r²SCAN predicts that AlGaNi₂Co₂Fe₂ in P4̄m2 has a Re(ε) at 633 nm of -1.6 and an Im(ε) at 633 nm of 18.
r²SCAN gives Au8In2Bi in P-1 a Re(ε) at 633 nm of -18 and an Im(ε) at 633 nm of 19.
r²SCAN gives Tl₄RbF₁₂ in Im3̄m a Re(ε) at 633 nm of 0.59 and an Im(ε) at 633 nm of 0.12.
r²SCAN predicts that hcp Sc in P6₃/mmc has a Re(ε) at 633 nm of 1.4 and an Im(ε) at 633 nm of 21.
r²SCAN gives Al₂CuRh₄Ni in P4/mmm a Re(ε) at 633 nm of -2.1 and an Im(ε) at 633 nm of 27.
r²SCAN predicts that Zn₄Pd₅Mg in P4/mmm has a Re(ε) at 633 nm of -7.1 and an Im(ε) at 633 nm of 10.
r²SCAN predicts that AlMg₂La₃ in P3̄m1 has a Re(ε) at 633 nm of -2.7 and an Im(ε) at 633 nm of 23.
r²SCAN gives Al₃Au₄La₂ in Cmce a Re(ε) at 633 nm of -11 and an Im(ε) at 633 nm of 21.
r²SCAN predicts that PtNi₃ in C2/m has a Re(ε) at 633 nm of -14 and an Im(ε) at 633 nm of 24.
r²SCAN predicts that Ca12Zn6Al in Im-3 has a Re(ε) at 633 nm of -12 and an Im(ε) at 633 nm of 8.2.
r²SCAN gives CuLaH₄ in P2₁/m a Re(ε) at 633 nm of 3.8 and an Im(ε) at 633 nm of 12.
r²SCAN predicts that La5PtAu2 in Pbam has a Re(ε) at 633 nm of -11 and an Im(ε) at 633 nm of 16.
r²SCAN+rVV10 predicts that Ag₃TeS₄ in I4̄2m has a Re(ε) at 633 nm of 7.9 and an Im(ε) at 633 nm of 7.7.
r²SCAN gives AlPtSr₂O₆ in P1̄ a Re(ε) at 633 nm of 3.7 and an Im(ε) at 633 nm of 0.60.
r²SCAN predicts that Y4ZnInO in Cmcm has a Re(ε) at 633 nm of -3.0 and an Im(ε) at 633 nm of 16.
r²SCAN gives ZnNiY₃ in Fmmm a Re(ε) at 633 nm of -5.1 and an Im(ε) at 633 nm of 16.
r²SCAN gives HgMgAcH in P4/nmm a Re(ε) at 633 nm of 6.9 and an Im(ε) at 633 nm of 18.
r²SCAN gives Rh₃Cr₂ in I4/mmm a Re(ε) at 633 nm of -15 and an Im(ε) at 633 nm of 29.
r²SCAN predicts that L12 Au₃Li has a Re(ε) at 633 nm of -15 and an Im(ε) at 633 nm of 4.2.
r²SCAN+rVV10 gives Bi₂ZnSr in I4/mmm a Re(ε) at 633 nm of 11 and an Im(ε) at 633 nm of 8.5.
r²SCAN predicts that Fe₄MoTi in F4̄3m has a Re(ε) at 633 nm of 0.06 and an Im(ε) at 633 nm of 32.
r²SCAN gives InAgPt₂ in Cmmm a Re(ε) at 633 nm of -5.8 and an Im(ε) at 633 nm of 20.
r²SCAN gives InZn₂Mg₈ in C2/m a Re(ε) at 633 nm of -30 and an Im(ε) at 633 nm of 20.
r²SCAN gives Sc3Pd4Ga2 in C2/m a Re(ε) at 633 nm of -3.3 and an Im(ε) at 633 nm of 11.
r²SCAN predicts that Al₅CuSc₆ in Cmmm has a Re(ε) at 633 nm of -0.29 and an Im(ε) at 633 nm of 27.
r²SCAN gives GaMoTa in I4mm a Re(ε) at 633 nm of 11 and an Im(ε) at 633 nm of 26.
r²SCAN predicts that Ga₃Rh₄ScLa₂ in P4̄m2 has a Re(ε) at 633 nm of 2.3 and an Im(ε) at 633 nm of 18.
r²SCAN+rVV10 gives Au₂PdCs₃Br₉ in P3̄m1 a Re(ε) at 633 nm of -0.75 and an Im(ε) at 633 nm of 1.8.
r²SCAN gives Zn₅Cu in Amm2 a Re(ε) at 633 nm of -3.0 and an Im(ε) at 633 nm of 45.
r²SCAN gives Al₅ZrSc₂ in I4/mmm a Re(ε) at 633 nm of -0.15 and an Im(ε) at 633 nm of 32.
r²SCAN gives RhMnS₄ in P2₁/c a Re(ε) at 633 nm of 9.9 and an Im(ε) at 633 nm of 20.
r²SCAN predicts that La2CuGaAl6 in P4mm has a Re(ε) at 633 nm of -3.3 and an Im(ε) at 633 nm of 28.